Calculated properties

When a lone Ag ad-atom directly on TaC(100), with no layer in between is calculated with rev-vdW-DF2 (remark: the same calculation in r2SCAN+rVV10 missed its lab check on metal adatoms), the adsorption energy from the free atom (negative if bound) is -1.719 eV.
We ran PBEsol on a single Ir adatom on monolayer h-BN under 3% of biaxial tension (remark: the same calculation in r2SCAN+rVV10 missed its lab check on metal adatoms; functionals disagree on its spin) and found that its adsorption energy from the free atom (negative if bound) is -1.884 eV.